DFT results

Ba2Ti2O5 (Imma, No. 74) / r²SCAN+U / ρλ product along the least favorable axis 642 ×10⁻¹⁶ Ω m² / transport spin polarisation 100 %
Hf2TaGe6 (C222, No. 21) / r²SCAN / ρλ product along the least favorable axis 20.3 ×10⁻¹⁶ Ω m²
Y2Rh3Ga (R-3m, No. 166) / r²SCAN / ρλ product along the least favorable axis 20.2 ×10⁻¹⁶ Ω m²
TiCuAu2 (Pmmm, No. 47) / r²SCAN / ρλ product along the least favorable axis 22.0 ×10⁻¹⁶ Ω m²
Fe2Rh5Pt5 (C2/m, No. 12) / r²SCAN / ρλ product along the least favorable axis 18.7 ×10⁻¹⁶ Ω m²
Ca5Ga2Sb (I4/mcm, No. 140) / r²SCAN / ρλ product along the least favorable axis 58.9 ×10⁻¹⁶ Ω m² / transport spin polarisation -20 %
V2AuGa (P4/mmm) / r²SCAN / ρλ product along the least favorable axis 32.0 ×10⁻¹⁶ Ω m²
Sr2AgAu4Al3 (P-4m2, No. 115) / r²SCAN / ρλ product along the least favorable axis 25.6 ×10⁻¹⁶ Ω m²
BaAu4 (C2/m) / r²SCAN / ρλ product along the least favorable axis 40.8 ×10⁻¹⁶ Ω m²
HfPd14Al (P4/mmm, No. 123) / r²SCAN / ρλ product along the least favorable axis 13.3 ×10⁻¹⁶ Ω m²
Hf6FeGe2 (P-62m, No. 189) / r²SCAN / ρλ product along the least favorable axis 30.4 ×10⁻¹⁶ Ω m² / transport spin polarisation 24 %
L10 CoPt (P4/mmm, No. 123) / r²SCAN / ρλ product along the least favorable axis 9.08 ×10⁻¹⁶ Ω m² / transport spin polarisation 37 %
ZrFeRhSi2 (I-4m2, No. 119) / r²SCAN / ρλ product along the least favorable axis 20.2 ×10⁻¹⁶ Ω m²
Mg2Pt2Al3 (C2/m) / r²SCAN / ρλ product along the least favorable axis 32.9 ×10⁻¹⁶ Ω m²
TiRuRh6 (P4/mmm, No. 123) / r²SCAN / ρλ product along the least favorable axis 7.96 ×10⁻¹⁶ Ω m² / transport spin polarisation 15 %
NiRh4Ga3 (Pmmm) / r²SCAN / ρλ product along the least favorable axis 32.1 ×10⁻¹⁶ Ω m² / transport spin polarisation 45 %
CaAl (Cmcm, No. 63) / r²SCAN / ρλ product along the least favorable axis 41.1 ×10⁻¹⁶ Ω m²
SrNi3Sn2 (P63/mmc) / r²SCAN / ρλ product along the least favorable axis 84.1 ×10⁻¹⁶ Ω m²
Sc6GaS5 (C2/m, No. 12) / r²SCAN / ρλ product along the least favorable axis 17.0 ×10⁻¹⁶ Ω m²
Sc10C3Bi4 (I4/mmm, No. 139) / r²SCAN / ρλ product along the least favorable axis 52.2 ×10⁻¹⁶ Ω m²
HfOsSi (Ima2, No. 46) / r²SCAN / ρλ product along the least favorable axis 70.8 ×10⁻¹⁶ Ω m²
BaSr3Ir (Cmc2_1, No. 36) / r²SCAN+rVV10 / ρλ product along the least favorable axis 56.8 ×10⁻¹⁶ Ω m² / transport spin polarisation -15 %
RhIr2InB (P4/mmm) / r²SCAN / ρλ product along the least favorable axis 14.2 ×10⁻¹⁶ Ω m²
Sr2Pt4Ge3P (P-4m2, No. 115) / r²SCAN / ρλ product along the least favorable axis 81.2 ×10⁻¹⁶ Ω m²